Calculated properties

[Ga(C2H8N2)(OH)(H2O)3]2+ in water, octahedral, singlet, ligand bound by 2 amine N; ligand, in any protonation state: ethylenediamine
functional: ωB97M-V/SMD//B3LYP-D4 with no outer waters
lowest Wiberg bond order from Ga to the ligand's amine N: 0.42
highest Wiberg bond order from Ga to the ligand's amine N: 0.43
WBO(Ga–OH): 0.68
WBI for the Ga–O_water bond: 0.33

amorphous In-Ga oxide (In:Ga = 3:1), O atom (bonded to 3 In; 3.17 Å from the defect) at an O vacancy (charge 0; the missing O was bonded to 3 In and 1 Ga; nearest metals Ga at 1.5 Å, In at 1.8 Å, In at 2.4 Å, In at 3.3 Å and Ga at 3.3 Å)
functional: r2SCAN
remark: such values missed their lab check; a learned potential made the glass
¹⁷O quadrupole coupling constant (C_Q): 5.47 MHz
quadrupolar asymmetry: 0.21